First-principles data

Crystal, Space group, Functional, Real part of the dielectric function at 633 nm, Dielectric loss factor ε″ at 633 nm wavelength
P₂ScY₂, "P4/mbm, #127", r2SCAN, 9.2, 11